Calculated properties

DFT-HSE06 run on near-interface regular Zn–O bond, a-HfO2 on a-InGaZn4O7, 0.2 Å into the amorphous HfO2 from interface 1, total charge 0, reaction: among the atoms of Zn-O + H2O, a step that breaks O-Hf and O-H and forms Ga-O, Zn-O, Zn-O, O-Hf and O-H (remark: one path at one site in one model; an end point may not be fully relaxed; the products have a lower arrangement; not checked against measurements) finished: final-state energy relative to the isolated neutral site and gas-phase H2O = 0.55 eV
r²SCAN+rVV10 run on near-interface regular Zn–O bond, a-Al2O3 on a-InGaZn4O7, 0.1 Å into the amorphous InGaZn4O7 from interface 2, total charge 0, reaction: Zn-O + H2O → Zn-OH + H-O (remark: one path at one site in one model; the bonds that change differ from those named; an end point may not be fully relaxed; the path dips below its end; not checked against measurements) finished: final-state energy relative to the isolated neutral site and gas-phase H2O = 0.35 eV
RPBE run on a regular Si-O bond near the interface of amorphous SiO2 on amorphous InGaZnO4 (model 2), 0.8 Å into the amorphous SiO2 from interface 2, total charge 0, reaction: Si-O + H2O → Si-OH + H-O (remark: one path at one site in one model; an end point may not be fully relaxed; the path dips below its end; not checked against measurements) finished: final-state energy relative to the isolated neutral site and gas-phase H2O = 1.45 eV
DFT-r2SCAN run on regular Si-O bond near the interface of SiO2 on Si(001), 0.7 Å into the amorphous SiO2 from interface 1, total charge 0, reaction: among the atoms of Si-O + H2O, a step that breaks O-H and forms Si-O and O-H (remark: one path at one site in one model; not checked against measurements) finished: final-state energy relative to the isolated neutral site and gas-phase H2O = 0.94 eV
DFT-HSE06 run on regular Si-O bond near the interface of SiO2 on Si0.75Ge0.25(001) strained to Si, 0.6 Å into the Si0.75Ge0.25 from interface 1, total charge 0, reaction: Si-O + H2O → Si-OH + H-O (remark: one path at one site in one model; the products have a lower arrangement; not checked against measurements) finished: final-state energy relative to the isolated neutral site and gas-phase H2O = 1.54 eV
DFT-r2SCAN run on near-interface regular Ga–O bond, a-Al2O3 on a-In3GaZn2O8, 0.4 Å into the amorphous Al2O3 from interface 1, total charge 0, reaction: Ga-O + H2O → Ga-OH + H-O (remark: one path at one site in one model; may include a change elsewhere in the stack; the products have a lower arrangement; not checked against measurements) finished: final-state energy relative to the isolated neutral site and gas-phase H2O = 0.64 eV
r²SCAN+rVV10 run on O vacancy close to the o-Hf0.5Zr0.5O2(100)/a-SiO2 heterointerface, 5.0 Å into the amorphous SiO2 from interface 1, total charge 0, reaction: Si-Si + H2O → Si-OH + H-Si (remark: one path at one site in one model; may include a change elsewhere in the stack; the products have a lower arrangement; not checked against measurements) finished: final-state energy relative to the isolated neutral site and gas-phase H2O = -1.87 eV
r²SCAN+rVV10 run on an O vacancy near the interface of Si4O5N2 on Si(001), 0.3 Å into the amorphous Si4O5N2 from interface 1, total charge 0, reaction: Si-Si + H2O → Si-OH + H-Si (remark: one path at one site in one model; an end point may not be fully relaxed; the path dips below its end; not checked against measurements) finished: final-state energy relative to the isolated neutral site and gas-phase H2O = 0.48 eV
DFT-HSE06 run on regular arsenic-arsenic bond near the interface of Al2O3 with the arsenic-terminated (001) face of In0.5Ga0.5As, 1.2 Å into the In0.5Ga0.5As from interface 2, the lower As-terminated (001) face of In0.5Ga0.5As against Al2O3, total charge 0, reaction: As-As + H2O → As-OH + H-As (remark: one path at one site in one model; an end point may not be fully relaxed; the end is hardly a minimum; not checked against measurements) finished: final-state energy relative to the isolated neutral site and gas-phase H2O = 0.68 eV